Computed values

| Formula | Symmetry | Theory | Computed electronic band gap [eV] |
|---|---|---|---|
| K2VMnF6 | Fm-3m | PBEsol+DMFT | 5.10 |